DFT results

charge-compensated Ca-doped tetragonal ZrO₂ (P42/nmc) with Ca on 6.25% of cation sites and vacancies on 3.12% of O sites (stress-free, one quasi-random Zr30Ca2O62 cell) was studied in DFT-r2SCAN (remark: not checked against measurements; the tetragonal cell is distorted, and is tetragonal only on average; the cell is held, and may deform if free), where its mean optical permittivity equals 4.93.

tetragonal (P42/nmc) Hf0.5Zr0.5O2 with Al on 6.25% of the cation sites and compensating vacancies on 1.56% of the O sites (clamped to the polar phase's (111) plane at -3% biaxial strain, in its own lowest orientation, one quasi-random Hf15Zr15Al2O63 cell) was studied in DFT-PBEsol (remark: not checked against measurements; the tetragonal cell is distorted, and is tetragonal only on average), where its mean optical permittivity equals 5.09.